Simulation summary

## orthorhombic Sr₂Al₃Ge (#25)
AM05 results
density of states within about 0.2 eV of the Fermi level: 0.414 states/eV per atom

## tetragonal BaCoNiSb₂ (#119)
DFT (PBEsol) results
density of states within about 0.2 eV of the Fermi level: 0.953 states/eV per atom
spin polarisation near the Fermi level: -34.25 %
largest spin moment on one atom: 0.739 μB

## Mo2Si (I4/mcm), +5.4% shear strain between [100] and [001]
DFT (PBEsol) results
density of states within about 0.2 eV of the Fermi level: 0.799 states/eV per atom
energy relative to the unstrained cell: 19.09 meV/atom
shear stress: 7.929 GPa

## cubic Ti₃NbN₄ (#221)
DFT (PBEsol) results
density of states within about 0.2 eV of the Fermi level: 0.422 states/eV per atom
shear modulus (Hill average): 204.7 GPa
Young's modulus (Hill average): 503.0 GPa
elastic constant C11: 714.4 GPa
elastic constant C12: 106.5 GPa
elastic constant C44: 156.3 GPa